r2SCAN+rVV10 predicts that an adsorbed magnesium cluster of 3 atoms on clean GaN(10-10) (lowest flat-lying form) has a shortest Mg-Mg distance in the cluster of 3.00 Å, a shortest distance to a surface N atom of 2.05 Å, a net Bader charge of the cluster of 3.44 e, a cluster-projected net spin moment, Hirshfeld scheme of 0.7 μB and an adhesion energy relative to the free cluster frozen in its supported geometry (positive = bound) of 5.52 eV.
r2SCAN+rVV10 predicts that 5-atom Mg nucleus on a Pt(111) substrate (lowest heaped or upright form) (remark: the program warned about an electronic state) has a shortest Mg-Mg distance in the cluster of 3.00 Å, a shortest distance to a surface Pt atom of 2.53 Å, a net Bader charge of the cluster of 4.52 e, a cluster-projected net spin moment, Hirshfeld scheme of 0.0 μB and an adhesion energy relative to the free cluster frozen in its supported geometry (positive = bound) of 12.83 eV.
RPBE gives 4-atom Mg nucleus on a Co(0001) substrate (lowest heaped or upright form) a shortest Mg-Mg distance in the cluster of 3.07 Å, a shortest distance to a surface Co atom of 2.52 Å, a net Bader charge of the cluster of 2.57 e, a cluster-projected net spin moment, Hirshfeld scheme of 0.6 μB and an adhesion energy relative to the free cluster frozen in its supported geometry (positive = bound) of 4.30 eV.
DFT (PBEsol) predicts that a cluster of 6 Mg atoms on the clean β-Mo2N(001) surface (lowest heaped or upright form) has a shortest Mg-Mg distance in the cluster of 3.02 Å, a shortest distance to a surface N atom of 2.14 Å, a net Bader charge of the cluster of 4.65 e, a cluster-projected net spin moment, Hirshfeld scheme of 0.0 μB and an adhesion energy relative to the free cluster frozen in its supported geometry (positive = bound) of 9.53 eV.